[DFT (r2SCAN)] Ga3Fe2N5 in Cmc21: modulus of rigidity = 88 GPa, Young modulus = 228 GPa
[r2SCAN+rVV10] W3Te2S4 in Fmm2: net magnetic moment μ = 0.00 μB per atom
[DFT (r2SCAN)] Ni2GeO4 in Fd-3m: calculated density = 6.07 g/cm^3, ΔE vs. competing phases = -47 meV/atom, cohesive energy of the solid = 5.01 eV per atom
[r2SCAN+U] Nb2TaCoO5 in Amm2: volume per atom = 12.0 Å3/atom